Simulation summary

An In atom (neighbours O at 2.05, 2.06, 2.12, 2.19 and 2.32 Å; nearest metal Ga at 3.19 Å; 4.32 Å from the defect) at an O vacancy (charge +1; the missing O was bonded to 1 In and 2 Ga; nearest metals In at 1.8 Å, Ga at 1.8 Å, Ga at 2.8 Å, Ga at 3.2 Å and Zn at 3.6 Å) in a-InGaZnO4 at a low density of 4.75 g/cm³ was studied in r²SCAN (remark: a learned potential made the glass; this form is never the stable one in HSE06), where its local s spin magnetization inside the PAW sphere equals 0.004 electrons, its p component of the local spin magnetization in the PAW sphere equals 0.002 electrons and its nd↑ − nd↓ in the atom's PAW sphere equals 0.001 electrons. A Zn atom (neighbours O at 1.90, 1.93, 2.01 and 2.11 Å; nearest metal Zn at 2.87 Å; 5.01 Å from the defect) at an O vacancy (charge +1; the missing O was bonded to 1 Ga and 3 Zn; nearest metals Ga at 1.8 Å, Zn at 2.3 Å, Zn at 2.3 Å, Zn at 2.4 Å and Zn at 3.5 Å) in amorphous Ga-Zn-O with Ga:Zn = 1:5 was studied in r²SCAN (remark: a learned potential made the glass; this form is never the stable one in HSE06), where its local s spin magnetization inside the PAW sphere equals 0.003 electrons, its p component of the local spin magnetization in the PAW sphere equals 0.003 electrons and its nd↑ − nd↓ in the atom's PAW sphere equals 0.002 electrons. A Zn atom (neighbours O at 1.88, 1.93 and 1.93 Å; nearest metal Ga at 3.09 Å; 2.0 Å from the defect) at an O vacancy (charge +1; the missing O was bonded to 1 In, 1 Ga and 1 Zn; nearest metals Ga at 2.0 Å, Zn at 2.0 Å, In at 2.9 Å, Ga at 3.1 Å and Ga at 3.2 Å) in amorphous oxide with a metal composition of In:Ga:Zn = 1:2:1 was studied in r²SCAN (remark: a learned potential made the glass; this form is never the stable one in HSE06), where its local s spin magnetization inside the PAW sphere equals 0.024 electrons, its p component of the local spin magnetization in the PAW sphere equals 0.033 electrons and its nd↑ − nd↓ in the atom's PAW sphere equals 0.011 electrons. An O atom (neighbours Ga at 1.86 Å (which has 4 O), Ga at 1.88 Å (3 O), Zn at 1.96 Å (4 O); 3.07 Å from the defect) at an O vacancy (charge +1; the missing O was bonded to 2 Ga and 1 Zn; nearest metals Ga at 1.8 Å, Zn at 2.5 Å, Ga at 2.7 Å, Zn at 3.6 Å and Ga at 3.7 Å) in amorphous Ga-Zn oxide (Ga:Zn = 1:1) was studied in LAK on r²SCAN geometries (remark: a learned potential made the glass; this form is never the stable one in HSE06), where its local s spin magnetization inside the PAW sphere equals 0.008 electrons and its p component of the local spin magnetization in the PAW sphere equals 0.059 electrons. A Ga atom (neighbours O at 1.82, 1.82, 1.86 and 1.88 Å; nearest metal Ga at 2.99 Å; 4.59 Å from the defect) at an O vacancy (charge +1; the missing O was bonded to 1 In, 1 Ga and 1 Zn; nearest metals Ga at 1.6 Å, In at 2.0 Å, Zn at 2.4 Å, Zn at 3.2 Å and Zn at 3.3 Å) in amorphous oxide with a metal composition of In:Ga:Zn = 1:1:2 was studied in LAK on r²SCAN geometries (remark: a learned potential made the glass; this form is never the stable one in HSE06), where its local s spin magnetization inside the PAW sphere equals 0.001 electrons, its p component of the local spin magnetization in the PAW sphere equals 0.001 electrons and its nd↑ − nd↓ in the atom's PAW sphere equals 0.001 electrons. A Ga atom (neighbours O at 1.81, 1.84, 1.85 and 1.90 Å; nearest metal Ga at 2.81 Å; 4.28 Å from the defect) at interstitial H (charge 0; as H on metal; nearest metals Zn at 1.7 Å, Ga at 2.8 Å, Ga at 2.8 Å, Zn at 3.0 Å and Zn at 3.1 Å) in amorphous In-Ga-Zn oxide (In:Ga:Zn = 1:3:2) was studied in HSE06 on r²SCAN geometries (remark: a learned potential made the glass; the structure isn't a minimum in HSE06; this form is never the stable one in HSE06), where its local s spin magnetization inside the PAW sphere equals 0.002 electrons, its p component of the local spin magnetization in the PAW sphere equals 0.003 electrons and its nd↑ − nd↓ in the atom's PAW sphere equals 0.001 electrons. Within LAK on r²SCAN geometries, an O atom (neighbours Ga at 1.90 Å (which has 3 O), Ga at 1.91 Å (4 O), Zn at 2.03 Å (4 O), Zn at 2.36 Å (4 O); 2.59 Å from the defect) at an O vacancy (charge +1; the missing O was bonded to 2 Ga and 1 Zn; nearest metals Ga at 1.7 Å, Ga at 1.7 Å, Zn at 2.0 Å, Zn at 3.1 Å and Zn at 3.5 Å) in amorphous oxide with a metal composition of In:Ga:Zn = 1:3:6 (remark: a learned potential made the glass; this form is never the stable one in HSE06) is found to have a local s spin magnetization inside the PAW sphere of 0.009 electrons and a p component of the local spin magnetization in the PAW sphere of 0.042 electrons. An O atom (neighbours Zn at 1.91 Å (which has 4 O), Zn at 2.00 Å (4 O), In at 2.21 Å (6 O), In at 2.48 Å (7 O); 2.75 Å from the defect) with the most spin in its sphere at interstitial H (charge 0; as H on metal; nearest metals Zn at 1.7 Å, Zn at 1.8 Å, Zn at 2.9 Å, In at 3.1 Å and Zn at 3.2 Å) in amorphous In-Zn-O with In:Zn = 1:2 was studied in HSE06 on r²SCAN geometries (remark: a learned potential made the glass; this form is never the stable one in HSE06), where its local s spin magnetization inside the PAW sphere equals 0.005 electrons and its p component of the local spin magnetization in the PAW sphere equals 0.177 electrons. Within r²SCAN, an In atom (neighbours O at 2.08, 2.09, 2.15, 2.20 and 2.32 Å; nearest metal Zn at 2.99 Å; 4.6 Å from the defect) at an O vacancy (charge +1; the missing O was bonded to 2 In and 2 Zn; nearest metals In at 1.8 Å, Zn at 1.8 Å, Zn at 2.4 Å, In at 2.4 Å and Zn at 3.7 Å) in amorphous oxide with a metal composition of In:Ga:Zn = 2:1:3 (remark: a learned potential made the glass; it may ionize in a larger cell; this form is never the stable one in HSE06) is found to have a local s spin magnetization inside the PAW sphere of 0.005 electrons, a p component of the local spin magnetization in the PAW sphere of 0.002 electrons and a nd↑ − nd↓ in the atom's PAW sphere of 0.001 electrons. Within r²SCAN, an In atom (neighbours O at 2.09, 2.11, 2.18, 2.24 and 2.31 Å; nearest metal Zn at 3.09 Å; 5.22 Å from the defect) at an O vacancy (charge +1; the missing O was bonded to 2 Ga and 2 Zn; nearest metals Ga at 1.8 Å, Ga at 1.9 Å, Zn at 2.5 Å, Zn at 2.7 Å and Zn at 3.3 Å) in amorphous oxide with a metal composition of In:Ga:Zn = 1:1:4 (remark: a learned potential made the glass; it may ionize in a larger cell; this form is never the stable one in HSE06) is found to have a local s spin magnetization inside the PAW sphere of 0.006 electrons, a p component of the local spin magnetization in the PAW sphere of 0.002 electrons and a nd↑ − nd↓ in the atom's PAW sphere of 0.001 electrons. Within HSE06 on r²SCAN geometries, an In atom (neighbours O at 2.08, 2.19, 2.20, 2.21 and 2.25 Å; nearest metal Zn at 3.01 Å; 5.06 Å from the defect) at an O vacancy (charge +1; the missing O was bonded to 2 In and 1 Ga; nearest metals In at 1.9 Å, In at 2.0 Å, Ga at 2.8 Å, In at 3.2 Å and In at 4.0 Å) in amorphous oxide with a metal composition of In:Ga:Zn = 4:1:1 (remark: a learned potential made the glass; it may ionize in a larger cell; this form is never the stable one in HSE06) is found to have a local s spin magnetization inside the PAW sphere of 0.003 electrons, a p component of the local spin magnetization in the PAW sphere of 0.001 electrons and a nd↑ − nd↓ in the atom's PAW sphere of 0.000 electrons. An O atom (neighbours Ga at 1.83 Å (which has 4 O), Ga at 1.97 Å (5 O), In at 2.11 Å (4 O); 5.81 Å from the defect) at an O vacancy holding one H (charge 0; as H on metal; the missing O was bonded to 3 Ga; nearest metals Ga at 1.8 Å, Ga at 1.8 Å, Ga at 2.4 Å, Ga at 3.4 Å and Ga at 3.5 Å) in amorphous In-Ga-O with In:Ga = 1:5 was studied in r²SCAN (remark: a learned potential made the glass; this form is never the stable one in HSE06), where its local s spin magnetization inside the PAW sphere equals 0.006 electrons and its p component of the local spin magnetization in the PAW sphere equals 0.068 electrons. An O atom (neighbours Ga at 1.83 Å (which has 3 O), In at 2.14 Å (5 O), In at 2.21 Å (6 O); 2.89 Å from the defect) at an O vacancy (charge +1; the missing O was bonded to 3 Ga; nearest metals Ga at 1.9 Å, Ga at 2.1 Å, Ga at 2.3 Å, Ga at 3.3 Å and In at 3.4 Å) in amorphous In-Ga oxide (In:Ga = 1:1) was studied in HSE06 on r²SCAN geometries (remark: a learned potential made the glass; the structure isn't a minimum in HSE06; it may ionize in a larger cell; this form is never the stable one in HSE06), where its local s spin magnetization inside the PAW sphere equals 0.006 electrons and its p component of the local spin magnetization in the PAW sphere equals 0.039 electrons. Within LAK on r²SCAN geometries, an In atom (neighbours O at 2.04, 2.05, 2.06 and 2.07 Å; nearest metal Zn at 3.10 Å; 4.34 Å from the defect) at an O vacancy holding one H (charge 0; as H on metal; the missing O was bonded to 1 In and 3 Zn; nearest metals Zn at 1.9 Å, Zn at 2.0 Å, In at 2.2 Å, Zn at 2.2 Å and Zn at 3.1 Å) in amorphous oxide with a metal composition of In:Ga:Zn = 5:1:6 (remark: a learned potential made the glass; it may ionize in a larger cell; this form is never the stable one in HSE06) is found to have a local s spin magnetization inside the PAW sphere of 0.008 electrons, a p component of the local spin magnetization in the PAW sphere of 0.003 electrons and a nd↑ − nd↓ in the atom's PAW sphere of 0.000 electrons. An O atom (neighbours Ga at 1.86 Å (which has 3 O), Ga at 1.88 Å (4 O), Ga at 1.89 Å (4 O); 5.42 Å from the defect) at an O vacancy holding one H (charge 0; as H on metal; the missing O was bonded to 2 Ga and 1 Zn; nearest metals Ga at 1.9 Å, Ga at 2.0 Å, Zn at 2.1 Å, Ga at 2.6 Å and Zn at 3.1 Å) in amorphous Ga-Zn oxide (Ga:Zn = 2:1) was studied in HSE06 on r²SCAN geometries (remark: a learned potential made the glass; this form is never the stable one in HSE06), where its local s spin magnetization inside the PAW sphere equals 0.007 electrons and its p component of the local spin magnetization in the PAW sphere equals 0.041 electrons. An In atom (neighbours O at 2.11, 2.21, 2.22, 2.51 and 2.60 Å; nearest metal Zn at 3.08 Å; 1.88 Å from the defect) with the most spin in its sphere at an O vacancy (charge +1; the missing O was bonded to 4 In; nearest metals In at 1.9 Å, In at 2.2 Å, In at 2.7 Å, In at 2.7 Å and Zn at 3.1 Å) in amorphous In-Zn-O with In:Zn = 1:1 was studied in r²SCAN (remark: a learned potential made the glass; it may ionize in a larger cell; this form is never the stable one in HSE06), where its local s spin magnetization inside the PAW sphere equals 0.112 electrons, its p component of the local spin magnetization in the PAW sphere equals 0.050 electrons and its nd↑ − nd↓ in the atom's PAW sphere equals 0.003 electrons. Within HSE06 on r²SCAN geometries, a Ga atom (neighbours O at 1.88, 1.90, 1.92 and 2.29 Å; nearest metal Ga at 2.63 Å; 2.8 Å from the defect) with the most spin in its sphere at an O vacancy holding one H (charge 0; as H on metal; the missing O was bonded to 3 Ga; nearest metals Ga at 1.7 Å, Ga at 1.9 Å, Ga at 2.1 Å, Ga at 2.8 Å and Ga at 3.1 Å) in am-Ga2O3 (remark: a learned potential made the glass; this form is never the stable one in HSE06) is found to have a local s spin magnetization inside the PAW sphere of 0.127 electrons, a p component of the local spin magnetization in the PAW sphere of 0.080 electrons and a nd↑ − nd↓ in the atom's PAW sphere of 0.014 electrons. Within r²SCAN, an In atom (neighbours O at 2.12, 2.14, 2.19, 2.21, 2.23 and 2.24 Å; nearest metal Zn at 2.91 Å; 3.86 Å from the defect) at interstitial H (charge 0; as H on metal; nearest metals Zn at 1.7 Å, In at 2.2 Å, Zn at 2.6 Å, Ga at 3.0 Å and Ga at 3.2 Å) in amorphous oxide with a metal composition of In:Ga:Zn = 5:1:3 (remark: a learned potential made the glass; the structure isn't a minimum in HSE06; this form is never the stable one in HSE06) is found to have a local s spin magnetization inside the PAW sphere of -0.001 electrons, a p component of the local spin magnetization in the PAW sphere of -0.001 electrons and a nd↑ − nd↓ in the atom's PAW sphere of 0.000 electrons. Within r²SCAN, an O atom (neighbours Ga at 1.91 Å (which has 5 O), In at 2.15 Å (5 O), In at 2.20 Å (5 O), In at 2.51 Å (6 O); 2.63 Å from the defect) at an O vacancy (charge +1; the missing O was bonded to 3 In and 1 Ga; nearest metals In at 2.1 Å, In at 2.1 Å, Ga at 2.4 Å, In at 2.6 Å and In at 3.6 Å) in amorphous In-Ga-O with In:Ga = 3:1 (remark: a learned potential made the glass; it may ionize in a larger cell; this form is never the stable one in HSE06) is found to have a local s spin magnetization inside the PAW sphere of 0.005 electrons and a p component of the local spin magnetization in the PAW sphere of 0.038 electrons. An In atom (neighbours O at 2.10, 2.13, 2.13, 2.16 and 2.27 Å; nearest metal Ga at 3.26 Å; 5.17 Å from the defect) at an O vacancy (charge +1; the missing O was bonded to 1 Ga and 2 Zn; nearest metals Zn at 1.6 Å, Ga at 2.0 Å, Zn at 2.2 Å, Ga at 3.2 Å and In at 3.6 Å) in amorphous oxide with a metal composition of In:Ga:Zn = 1:4:1 was studied in HSE06 on r²SCAN geometries (remark: a learned potential made the glass; this form is never the stable one in HSE06), where its local s spin magnetization inside the PAW sphere equals 0.003 electrons, its p component of the local spin magnetization in the PAW sphere equals 0.002 electrons and its nd↑ − nd↓ in the atom's PAW sphere equals 0.001 electrons. Within r²SCAN, a Zn atom (neighbours O at 1.89, 1.92 and 2.07 Å; H at 1.71 Å; nearest metal Zn at 2.69 Å; 1.71 Å from the defect) at interstitial H (charge 0; as H on metal; nearest metals Zn at 1.7 Å, Zn at 1.8 Å, Zn at 2.1 Å, Zn at 3.0 Å and Zn at 3.1 Å) in amorphous In-Zn-O with In:Zn = 1:5 (remark: a learned potential made the glass; the structure isn't a minimum in HSE06; this form is never the stable one in HSE06) is found to have a local s spin magnetization inside the PAW sphere of 0.001 electrons, a p component of the local spin magnetization in the PAW sphere of 0.020 electrons and a nd↑ − nd↓ in the atom's PAW sphere of 0.032 electrons.